reaction RuCp2* → Ru(Cp)* + (Cp)* on Ru(0001) precovered with 7.5 NH per nm², surface cell area 1.59 nm² by rev-vdW-DF2 (remark: the barrier may be too high, as the path starts above the reactants' lowest state; DFT didn't follow the whole path) -> Ru–C distance in the transition state, breaking bond 2.30 angstrom, imaginary frequency of the transition state (magnitude, rigid slab) 21 cm^-1, q$_{Bader}$(ads) at the TS 0.01 e, zero-point energy correction to the forward activation energy -0.08 eV